Task: estimate the LDA (VWN) result for ordered Hf0.5Ti0.5O2 [I4_1md] (remark: doubtful: it includes the strain energy of another functional's geometry).
Answer: energy of mixing ΔE_mix (reference states: TiO2 and HfO2, both in space group P42/mnm) 21.63 meV/atom